DFT results

isolated neutral Ne–Mg atom pair, lowest electronic state found, positive if the Mg end is positive by scalar-relativistic r2SCAN -> dipole moment (2.4 Å apart) -1.37 D, dipole moment (2.6 Å apart) -1.00 D, dipole moment (2.8 Å apart) -0.71 D, dipole moment (3 Å apart) -0.48 D, dipole moment (3.25 Å apart) -0.29 D
gaseous Rh(SiH3)2Cp(CO) by ωB97X-D3(BJ) -> dipole moment 3.61 D
gaseous SiF(NMe2)2, name: bis(dimethylamido)fluorosilicon by ωB97M-V without VV10//ωB97X-D3(BJ) -> dipole moment 2.14 D
gaseous TaOI, name: iodooxotantalum by ωB97M-V without VV10//ωB97X-D3(BJ) (remark: a ground state's spin is unsure) -> dipole moment 3.41 D
isolated neutral I–W atom pair, lowest electronic state found, positive if the W end is positive by scalar-relativistic r2SCAN -> dipole moment (0.4 Å apart) 1.84 D, dipole moment (0.45 Å apart) 2.65 D, dipole moment (0.5 Å apart) 3.55 D, dipole moment (0.6 Å apart) -1.46 D, dipole moment (0.7 Å apart) -4.91 D, dipole moment (0.8 Å apart) -4.51 D
gaseous In(NH2)(NMe2)2 by PBE0-D3(BJ) -> dipole moment 1.04 D, HOMO energy -5.63 eV, theoretical HOMO-LUMO gap 4.74 eV, zero-point energy 490.7 kJ/mol, standard entropy at 298 K 496 J/(mol K), harmonic wavenumber of the strongest infrared band 2954 cm-1
an isolated pair of neutral Sc and Au atoms, lowest electronic state found, positive if the Au end is positive by scalar-relativistic r2SCAN -> dipole moment (0.7 Å apart) -3.22 D, dipole moment (0.8 Å apart) -2.85 D, dipole moment (0.9 Å apart) -3.23 D, dipole moment (1 Å apart) -3.93 D, dipole moment (1.1 Å apart) -4.64 D, dipole moment (1.2 Å apart) -5.19 D
gaseous Ru(OSi(OH)3)(C2H5)(CO)2 by ωB97X-V -> dipole moment 2.37 D
gaseous RuCl4, name: ruthenium tetrachloride by ωB97M-V without VV10//ωB97X-D3(BJ) (remark: a ground state's spin is unsure) -> dipole moment 0.00 D
gaseous BH2(SMe), name: (methanethiolato)borane by ωB97M-V without VV10//ωB97X-D3(BJ) -> dipole moment 1.67 D
gaseous BrNO, name: nitrosyl bromide by ωB97M-V without VV10//ωB97X-D3(BJ) -> dipole moment 1.89 D
an isolated pair of neutral V and Tl atoms, lowest electronic state found, positive if the Tl end is positive by scalar-relativistic r2SCAN -> dipole moment (2.2 Å apart) -1.43 D, dipole moment (2.4 Å apart) -1.56 D
gaseous YCl2(NCO) by PBE0-D3(BJ) -> dipole moment 0.60 D, HOMO energy -8.71 eV, theoretical HOMO-LUMO gap 5.92 eV, zero-point energy 39.3 kJ/mol, standard entropy at 298 K 386 J/(mol K), harmonic wavenumber of the strongest infrared band 2328 cm-1
gaseous Si(OH)3(SiCl2(CH2CH2CH3)) by ωB97X-D3(BJ) -> dipole moment 1.47 D
gaseous SiMe2(NMe2), name: (dimethylamido)dimethylsilicon by ωB97M-V without VV10//ωB97X-D3(BJ) -> dipole moment 0.95 D
gaseous Mg(SiMe3)Cl by PBE0-D3(BJ) -> dipole moment 3.13 D, HOMO energy -6.64 eV, theoretical HOMO-LUMO gap 5.67 eV, zero-point energy 295.3 kJ/mol, standard entropy at 298 K 415 J/(mol K), harmonic wavenumber of the strongest infrared band 857 cm-1
isolated neutral H–N atom pair, lowest electronic state found, positive if the N end is positive by scalar-relativistic r2SCAN -> dipole moment (0.6 Å apart) -1.65 D, dipole moment (0.7 Å apart) -1.66 D, dipole moment (0.8 Å apart) -1.64 D, dipole moment (0.9 Å apart) -1.61 D
gaseous Fe(allyl)2 by PBE0-D3(BJ) -> dipole moment 0.64 D, HOMO energy -5.85 eV, theoretical HOMO-LUMO gap 4.95 eV, zero-point energy 368.1 kJ/mol, standard entropy at 298 K 365 J/(mol K), harmonic wavenumber of the strongest infrared band 1537 cm-1
gaseous [TiI4]2 by PBE0-D3(BJ) -> dipole moment 0.00 D, HOMO energy -7.63 eV, theoretical HOMO-LUMO gap 3.99 eV, zero-point energy 18.2 kJ/mol, standard entropy at 298 K 655 J/(mol K), harmonic wavenumber of the strongest infrared band 336 cm-1
an isolated pair of neutral Cd and Hf atoms, lowest electronic state found, positive if the Hf end is positive by scalar-relativistic r2SCAN -> dipole moment (1.5 Å apart) 3.33 D, dipole moment (1.6 Å apart) 3.16 D, dipole moment (1.8 Å apart) 2.65 D, dipole moment (2 Å apart) 2.15 D, dipole moment (2.2 Å apart) 0.68 D, dipole moment (2.4 Å apart) 0.45 D
an isolated pair of neutral S and Hf atoms, lowest electronic state found, positive if the Hf end is positive by scalar-relativistic r2SCAN -> dipole moment (1.2 Å apart) -1.33 D, dipole moment (1.3 Å apart) -0.48 D, dipole moment (1.4 Å apart) 0.39 D, dipole moment (1.5 Å apart) 1.22 D, dipole moment (1.6 Å apart) 1.80 D, dipole moment (1.8 Å apart) 2.75 D
gaseous GeMe(OMe)3, name: trimethoxy(methyl)germane by ωB97M-V without VV10//ωB97X-D3(BJ) -> dipole moment 1.03 D
gaseous CoF2, name: cobalt difluoride by ωB97M-V without VV10//ωB97X-D3(BJ) -> dipole moment 0.00 D
gaseous GeCl4(py), py: pyridine by PBE0-D3(BJ) -> dipole moment 7.35 D, HOMO energy -8.27 eV, theoretical HOMO-LUMO gap 5.99 eV, zero-point energy 254.4 kJ/mol, standard entropy at 298 K 479 J/(mol K), harmonic wavenumber of the strongest infrared band 431 cm-1